| formula | symmetry | system | method | remark | result |
|---|---|---|---|---|---|
| single-atom Ta on H-saturated diamond(111) (one H per top-layer C) | - | - | r2SCAN+rVV10 | this method missed its lab check on metal adatoms | adsorption energy relative to the free atom (negative = bound) -0.319 eV |
| non-crystalline SiOCN with 11 atom % H (represented by Si<sub>40</sub>O<sub>40</sub>N<sub>18</sub>C<sub>10</sub>H<sub>14</sub>) | - | reaction Si-C + HBr → Si-Br + H-C of one molecule with one Si-C bond, averaged over 3 representative bonds | PBE0-D3(BJ) on r2SCAN+rVV10 geometries | barely checked against measurements; the glass is a bond-switching model; probably about 0.2 eV too low, to judge by coupled cluster on molecules; many such bonds gave no path; at some sites a higher saddle may lie on the way | E(TS) − E(free molecule) − E(empty glass) 1.86 eV; barrier to reaction from the molecule's energetically most favourable state beside the bond 2.49 eV |
| a-In-Ga-O (cation ratio In:Ga = 1:2) | - | O atom (bonded to 3 Ga; 3.41 Å from the defect) at interstitial H (charge +1; as a hydroxyl; nearest metals Ga at 2.4 Å, In at 2.6 Å, Ga at 3.1 Å, Ga at 3.2 Å and In at 3.2 Å) | r2SCAN | such values missed their lab check; a learned potential made the glass; includes a lasting rearrangement of the glass | ¹⁷O quadrupole coupling constant (C_Q) 5.02 MHz; asymmetry parameter of the nuclear quadrupole interaction 0.56 |
| monoclinic HfO2 | P21/c | Bi on Hf's site, charge 0, spin 1/2, about C1 symmetry, nucleus: O with 2 Hf at 2.02 to 2.12 Å and 1 Bi at 2.12 Å, 2.12 Å from the atom with the most spin | HSE06 | this charge is never the stable one | isotropic ¹⁷O HFCC -42.6 MHz; axial component of the ¹⁷O hyperfine tensor, (A∥ − A<sub>iso</sub>)/2 -19.3 MHz; C<sub>Q</sub>(¹⁷O) -3.46 MHz; nuclear quadrupole coupling asymmetry η 0.42; spin density integrated over the atom's Voronoi cell 0.110 electrons; s contribution to the site's PAW-sphere spin magnetisation 0.006 electrons |